[r2SCAN] CsCl-type silver bromide: energy relative to the rocksalt structure = 179.8 meV/atom